Calculated properties

According to r2SCAN+U, monoclinic Cs$_{3}$NiO$_{2}$(O$_{2}$)$_{2}$ in C2/c, #15 has a D$_{calc}$ of 3.99 g/cm3.

According to r2SCAN, monoclinic Lu$_{2}$Mo$_{2}$C$_{3}$ in C2/m, #12 has a ΔH$_{f}$ of -0.45 eV/atom.

At the PBE level, monoclinic PbMgSiO$_{4}$ in Cc, #9 shows a total magnetic moment per atom of 0.00 μB/atom.

According to PBEsol, monoclinic Na$_{5}$Mg$_{3}$Ti$_{2}$S$_{10}$ in C2/m, #12 has a total magnetic moment per atom of 0.00 μB/atom.

According to r2SCAN, monoclinic Na$_{2}$H$_{2}$F$_{3}$(HF$_{2}$) in Cm, #8 has an ion-clamped dielectric constant (r²SCAN) of 1.66.

According to r2SCAN, orthorhombic CsMnCrSe$_{2}$ in Cccm, #66 has a maximum local magnetic moment of 4.04 μB, a saturation magnetisation μ_0M_s of 0.00 T and a magnetic energy difference ΔE = E$_{other}$ − E$_{FM}$ (lowest-energy other order) of -492 meV per magnetic atom.

At the r2SCAN+rVV10 level, Sn2B2O3Te2 in P3 shows a D$_{calc}$ of 4.68 g/cm3, an energy relative to competing phases of 92 meV per atom and a cohesion energy of 5.15 eV/atom.

According to PBE, LuNiB4 in Cmmm has a ΔH$_{f}$ of -0.55 eV/atom.

At the HSE06 level, cubic Li$_{3}$NbSe$_{4}$ in P$\bar{4}$3m, #215 shows a calculated VBM–CBM gap of 3.16 eV.

According to r2SCAN, Ba2CuTcO6 in Fm-3m has a V/N of 13.2 Å³ per atom.

According to PBE, hexagonal V$_{5}$CAs$_{3}$ in P6$_{3}$/mcm, #193 has a total magnetic moment per atom of 0.00 μB/atom.

According to HSE06, orthorhombic BaHfSe$_{3}$ in Pnma, #62 has a calculated VBM–CBM gap of 1.62 eV.